First-principles data

Mn substituting for Pt in free-standing monolayer 1T-PtSe₂ / dielectric-dependent range-separated hybrid r2SCAN (remark: a charge is only barely stable) / most stable charge state for E_F at midgap: 0.00 e / highest accessible stable charge state q: 1 e / most negative thermodynamically stable charge: -1 e
trigonal Te, Ru interstitial, with the pure elements as reservoirs / DFT-HSE06 (remark: an unsure finite-size correction; a lower state may be missing; a hybrid suits this metal reservoir poorly; not checked against measurements) / stable charge state q at midgap E_F: 1 e
Al_Se defect in a free-standing InSe monolayer / r2SCAN+rVV10 / most stable charge state for E_F at midgap: 0.00 e
Zn adatom defect in free-standing monolayer MoS₂ (2H phase) / dielectric-dependent range-separated hybrid r2SCAN / most stable charge state for E_F at midgap: 0.00 e / highest accessible stable charge state q: 1 e / most negative thermodynamically stable charge: 0.00 e
Zn adatom defect in free-standing monolayer WS₂ (2H phase) / DFT-HSE06 (remark: a charge is only barely stable) / most stable charge state for E_F at midgap: 0.00 e / highest accessible stable charge state q: 1 e / most negative thermodynamically stable charge: 0.00 e
W-substitutional Cr in freestanding ML 2H-WTe₂ / rev-vdW-DF2 / most stable charge state for E_F at midgap: 0.00 e
interstitial B inside the layer in free-standing monolayer 1T-SnS2 / DFT-HSE06 (remark: a further charge may be stable; a charge is only barely stable) / most stable charge state for E_F at midgap: 1 e / highest accessible stable charge state q: 2 e / most negative thermodynamically stable charge: 0.00 e
Al_ad on free-standing ML SnO / r2SCAN+rVV10 / most stable charge state for E_F at midgap: 0.00 e